Ca2PtP (No. 38) | r²SCAN | mean Bader basin volume (Ca): 14.6 Å³ | mean Bader basin volume (Pt): 33.7 Å³ | mean Bader basin volume (P): 28.8 Å³
Cd2ICl3 (C2/m) | r2SCAN+rVV10 | formation energy: -1.23 eV per atom
Ca2ScCrO6 (P21/c) | r2SCAN+U shifted to the HSE06 gap | theoretical onset above band gap: 0.13 eV | onset of direct absorption at 10 per μm: 2.04 eV | direct absorption at 589 nm: 13 per μm | efficiency of an ideal solar cell 0.5 μm thick by direct absorption: 24.6 %
La2CuInSe5 (No. 62) | r²SCAN | hole mass (along b): 1.0 m_e | hole mass (along c): 3.5 m_e | hole mass (along a): 6.8 m_e
scandium tantalate (No. 15) | r²SCAN | shear modulus: 69.3 GPa | Young's modulus: 183 GPa | Poisson ratio: 0.32 | density: 7.29 g/cm³ | hydrostatic bulk modulus: 163 GPa | universal anisotropy index: 1.4
Ti2MnRh3 (No. 65) | r²SCAN | resistivity times mean free path along worst axis: 24.2 ×10⁻¹⁶ Ω m² | spin polarisation of current: -37 %
Pd3Ge (No. 71) | r²SCAN | width of hyperbolic range: 0.00 eV | mean interband ε2 from 800 to 2500 nm: 26
Sc2Cu6Al (No. 164) | r²SCAN | wavelength (dip in reflectance): 400 nm | reflectance (dip in reflectance): 43 %
CsCeSe2 (No. 194) | r2SCAN+rVV10 | magnetic moment: 0.00 μB per atom
Ba3ScSb3 (No. 14) | r2SCAN+rVV10 | theoretical band gap: 1.29 eV
Tl2Ag2HfTe4 (No. 12) | r2SCAN+rVV10 shifted to the HSE06 gap | theoretical onset above band gap: 0.10 eV | onset of direct absorption at 10 per μm: 1.75 eV | direct absorption at 589 nm: 26 per μm | efficiency of an ideal solar cell 0.5 μm thick by direct absorption: 17.9 %
C7H14N2O4 (No. 2) | r2SCAN+SOC | valence spin splitting: 0.00 meV | valence spin splitting coefficient α: 0.00 eV Å | conduction spin splitting: 0.00 meV | conduction spin splitting coefficient α: 0.00 eV Å
SrTiTaIr2 (I-4m2) | r²SCAN | interband ε2 (3 eV): 11 | interband ε2 (5 eV): 12
BaZnAm2S5 (No. 140) | HSE06 | theoretical band gap: 1.26 eV
BaSiTe3 (P-1) | r2SCAN+rVV10 | bulk over shear modulus: 1.78 | longitudinal sound speed: 2.57 km/s | transverse sound speed: 1.46 km/s | mean sound speed: 1.62 km/s | Debye temperature: 147 K | minimum lattice thermal conductivity: 0.28 W/(m K)
Rb2MgHf2Se6 (No. 12) | r2SCAN+rVV10 | electrons per atom (filled shells, Rb 4p): 6.0 | band centre from the valence band top (filled shells, Rb 4p): -11.01 eV | electrons per atom (filled shells, Hf 5d): 2.6 | electrons per atom (filled shells, Se 4p): 4.9 | band centre from the valence band top (filled shells, Se 4p): -2.16 eV
Sr3HoRhO6 (No. 167) | r²SCAN | field gradient Vzz (Sr): 4.43 ×10²¹ V/m² | field gradient's asymmetry (Sr): 0.37 | quadrupole coupling size (Sr): 32.7 MHz | highest NQR line (Sr): 5.38 MHz | field gradient Vzz (Rh): 3.11 ×10²¹ V/m² | field gradient's asymmetry (Rh): 0.00
Sr2PrPaBi4 (No. 10) | r2SCAN+rVV10 | electron effective mass: 2.00 electron masses
Sc2CuGa (No. 225) | r²SCAN | formation energy: -0.50 eV per atom
Gd5Pd2O12 (No. 12) | HSE06 | theoretical band gap: 0.00 eV
TaPt5Cu2 (No. 139) | r²SCAN | states at the Fermi level: 0.35 per eV per atom
NbVMo (No. 107) | r²SCAN | volume: 15.6 Å³ per atom
Pr3Ni4Ge4 (No. 71) | r²SCAN | states at the Fermi level per eV per atom of its element (Pr 5d): 0.78 | states at the Fermi level per eV per atom of its element (Ni 3d): 0.75 | states at the Fermi level per eV per atom of its element (Ge 4s): 0.021 | states at the Fermi level per eV per atom of its element (Ge 4p): 0.47
La6YS8 (No. 225) | r2SCAN+rVV10 | permittivity at 633 nm (ε1): 0.43 | permittivity at 633 nm (ε2): 1.6